1. intermediate minimum on the potential energy surface for the gas-phase ligand exchange Rh(CH<sub>2</sub>CHCH<sub>2</sub>)<sub>3</sub> + TiCl<sub>4</sub> → Rh(CH<sub>2</sub>CHCH<sub>2</sub>)<sub>2</sub>Cl + Ti(CH<sub>2</sub>CHCH<sub>2</sub>)Cl<sub>3</sub>, 2S+1 = 1, both reactant-side and product-side bonds present: ωB97X-D3(BJ) Rh-C distance (bond that the reaction breaks) 2.30 Å, Rh-C Mayer bond order (bond that the reaction breaks) 0.81, Ti-Cl distance (bond that the reaction breaks) 2.38 Å, Ti-Cl Mayer bond order (bond that the reaction breaks) 0.68, Rh-Cl distance (bond that the reaction forms) 2.49 Å, Rh-Cl Mayer bond order (bond that the reaction forms) 0.45